Computed values

YNbO4 (P-4m2), at 20 GPa
functional: SCAN
remark: doubtful
electron effective mass: 0.90 m_0

Cd1 Cl1 Hg1 P1 (Pmm2, #25), +2.4% biaxial strain in the (010) plane, other dimensions held
functional: PBE+D3(BJ)
electron effective mass: 0.17 m_0

Mg3 S3 Se1 Zn1 (Pmm2, #25), -2% biaxial strain in the (001) plane
functional: PBEsol
electron effective mass: 0.22 m_0

LaLuAl2O6 (P-3m1)
functional: LDA
electron effective mass: 0.40 m_0

ordered Sc0.875In0.125N (C2/m, #12), +1% biaxial strain in the (010) plane, other dimensions held
functional: r²SCAN+D3(BJ)-ATM
remark: doubtful
electron effective mass: 0.32 m_0

tetragonal perovskite BaTiO3, +1% uniaxial strain along [001]
functional: PBEsol
electron effective mass: 0.63 m_0
lab value: BaTiO3 (P4mm): electron mass 6.5 m_e (n-type)

O9 Pb3 Sn1 Ti2 (Cmmm, #65)
functional: AM05
remark: doubtful
electron effective mass: 1.21 m_0

ordered Mg0.25Zn0.75O (P3m1, #156), -1.2% biaxial strain in the (11-20) plane
functional: AM05
electron effective mass: 0.22 m_0

Ge1 O8 Si2 Sn1 (P1, #1), -1.2% biaxial strain in the (001) plane
functional: PW91
electron effective mass: 0.62 m_0

Ge1 N8 Si4 Sn1 (Pm, #6), +2.4% biaxial strain in the (001) plane, other dimensions held
functional: GFN1-xTB (tight binding)
electron effective mass: 1.28 m_0

Mo2SSe2Te (P3m1)
functional: rev-vdW-DF2
electron effective mass: 0.69 m_0

normal spinel MnGa2O4
functional: PBEsol
electron effective mass: 0.25 m_0